First-principles data

α-cristobalite SiO2 (101) with silanol number αOH = 4.9 nm⁻² (single silanols), surface O atom (bonded to Si, and to Si of the adsorbate; 0.1 Å above the adsorbate-free surface's top heavy atom) beside the adsorbed product of the step O-SiH(NMe2)2* + H2O2 → O-Si(NMe2)2(OH)* + H2O (earlier: SiH(NMe2)3 binds at O-H and loses NMe2 as HNMe2), surface concentration Γ = 0.61 nm⁻² by r2SCAN ΔSCF on r2SCAN+rVV10 geometries (remark: its lab check passed, but had no case like this; the product may have lower forms) -> O 1s BE (vs. E_vac of the adsorbate-free surface, one-point calibration to experiment) 537.87 eV, O 1s binding energy shift relative to the substrate peak -0.10 eV, initial-state contribution to the O 1s core-level shift relative to the substrate peak -0.10 eV, final-state contribution to the O 1s core-level shift relative to the substrate peak 0.00 eV